Calculated properties

DFT (PBE) gives the GaAlAsSb(11-20) surface (P3m1) (4.1 Å thick film) an ionization potential (IP) of 5.33 eV. DFT-LDA gives the (10-11) surface of hcp Cd (P63/mmc) (9.5 Å film) (remark: doubtful: it includes the strain energy of another functional's geometry) an E_surf of 0.63 J m-2. Experimentally, Cd (phase not stated) has a mean surface energy of 0.67 J/m² (573 K). DFT (PBE) predicts that In2GaSb3 (P3m1) (remark: doubtful) has a D(E) averaged from about 0.4 eV below to about 0.4 eV above EF of 0.043 states/eV per atom. HSE06@PBE gives the ordered Sn0.5Si0.5O2(010) surface (Cmmm) (6.5 Å thick film) an ionization potential (IP) of 8.89 eV. PW91 predicts that the neutral Si_Sn defect (site 2 of 2) in Sn2Ge5Si5 (P1) (36-atom supercell, referenced to the pure elements) (remark: doubtful: it includes the strain energy of another functional's geometry) has a formation enthalpy of -0.69 eV. DFT (PBEsol) gives the Ga3AsSb2(110) surface (Cmc21) (4.1 Å thick film) an ionization potential (IP) of 5.30 eV. revTPSS gives a (001)-oriented surface of argutite (germanium(IV) oxide) (4.3 Å thick film) a conduction band minimum below the vacuum level of 6.15 eV. PBE+rVV10L predicts that the Ga3As2Sb(100) surface (Imm2) (8.3 Å thick film) has an ionization potential (IP) of 4.80 eV.